1. entrance-channel complex of the gas-phase Mo(CH₃)Cl₄ + Al(CH₃)₃ → Mo(CH₃)₂Cl₃ + Al(CH₃)₂Cl exchange reaction, spin doublet: ωB97X-D3(BJ) Mo-Cl distance (bond that the reaction breaks) 2.34 Å, Mo-Cl Mayer bond order (bond that the reaction breaks) 0.94, Al-C distance (bond that the reaction breaks) 1.97 Å, Al-C Mayer bond order (bond that the reaction breaks) 1.04, Mo-C distance (bond that the reaction forms) 3.94 Å, Mo-C Mayer bond order (bond that the reaction forms) 0.00
2. gas-phase formation of Mo(CH₃O)₂Cl₂ and HCl from Mo(CH₃O)Cl₃ and CH₃OH by protonolysis: ωB97X-D3(BJ) Mo-Cl distance (reacting bond in the first reactant) 2.25 Å, Mo-Cl Mayer bond order (reacting bond in the first reactant) 1.05, Hirshfeld charge on the Mo in the first reactant 0.68 e, H-O distance (reacting bond in the second reactant) 0.96 Å, H-O Mayer bond order (reacting bond in the second reactant) 0.98
3. gas-phase ligand exchange MoH2(EtCp)2 + AlCl3 → MoH(EtCp)2Cl + AlHCl2: ωB97X-D3(BJ) Mo-Cl distance (new bond in the first product) 2.46 Å, Mo-Cl Mayer bond order (new bond in the first product) 0.81, Hirshfeld charge on the Mo in the first product 0.43 e, Al-H distance (new bond in the second product) 1.56 Å, Al-H Mayer bond order (new bond in the second product) 0.96, Hirshfeld charge on the Al in the second product 0.54 e
4. reactant-complex minimum on the gas-phase potential energy surface for the protolysis MoCl₅ + CH₃C(O)OH → Mo(CH₃C(O)O)Cl₄ + HCl, spin doublet: ωB97X-D3(BJ) Mo-Cl distance (bond that the reaction breaks) 2.39 Å, Mo-Cl Mayer bond order (bond that the reaction breaks) 0.88, H-O distance (bond that the reaction breaks) 1.00 Å, H-O Mayer bond order (bond that the reaction breaks) 0.85, Mo-O distance (bond that the reaction forms) 2.21 Å, Mo-O Mayer bond order (bond that the reaction forms) 0.33
5. gas-phase formation of MoClI₃ and HI from MoI₄ and HCl by protonolysis: ωB97X-D3(BJ) Mo-Cl distance (new bond in the first product) 2.22 Å, Mo-Cl Mayer bond order (new bond in the first product) 1.13, Hirshfeld charge on the Mo in the first product 0.41 e, H-I distance (new bond in the second product) 1.61 Å, H-I Mayer bond order (new bond in the second product) 0.99
6. activated complex through which MoH₂Cl₂ and BH₃ exchange ligands in the gas phase to form MoH₃Cl and BH₂Cl, along the triplet reaction path: ωB97X-D3(BJ) Mo-Cl distance (breaking bond) 2.32 Å, Mo-Cl Mayer bond order (breaking bond) 0.90, B-H distance (breaking bond) 1.24 Å, B-H Mayer bond order (breaking bond) 0.71, Mo-H distance (forming bond) 1.89 Å, Mo-H Mayer bond order (forming bond) 0.24
7. product adduct in the gas-phase ligand-exchange reaction of MoCl₄ with GeH₄ to give MoHCl₃ and GeH₃Cl, triplet electronic state: ωB97X-D3(BJ) Mo-Cl distance (bond that the reaction breaks) 2.65 Å, Mo-Cl Mayer bond order (bond that the reaction breaks) 0.38, Ge-H distance (bond that the reaction breaks) 3.52 Å, Ge-H Mayer bond order (bond that the reaction breaks) 0.00, Mo-H distance (bond that the reaction forms) 1.66 Å, Mo-H Mayer bond order (bond that the reaction forms) 0.97
8. gas-phase formation of MoO(HCOO)Cl₂ and HCl from MoOCl₃ and HCOOH by protonolysis: ωB97X-D3(BJ) Mo-Cl distance (reacting bond in the first reactant) 2.24 Å, Mo-Cl Mayer bond order (reacting bond in the first reactant) 1.09, Hirshfeld charge on the Mo in the first reactant 0.76 e, H-O distance (reacting bond in the second reactant) 0.97 Å, H-O Mayer bond order (reacting bond in the second reactant) 0.95
9. the transition state of the gas-phase protolysis MoCp2Cl2 + HCOOH → Mo(HCOO)Cp2Cl + HCl, singlet path: ωB97X-D3(BJ) (remark: spin-contaminated) Mo-Cl distance (breaking bond) 3.76 Å, Mo-Cl Mayer bond order (breaking bond) 0.11, H-O distance (breaking bond) 1.02 Å, H-O Mayer bond order (breaking bond) 0.80, Mo-O distance (forming bond) 3.88 Å, Mo-O Mayer bond order (forming bond) 0.00
10. Mo(CH₃O)₂Cl₃ + CH₃OH → Mo(CH₃O)₃Cl₂ + HCl protolysis transition state in the gas phase, on the doublet surface: ωB97X-D3(BJ) Mo-Cl distance (breaking bond) 2.98 Å, Mo-Cl Mayer bond order (breaking bond) 0.35, H-O distance (breaking bond) 1.59 Å, H-O Mayer bond order (breaking bond) 0.11, Mo-O distance (forming bond) 1.95 Å, Mo-O Mayer bond order (forming bond) 0.77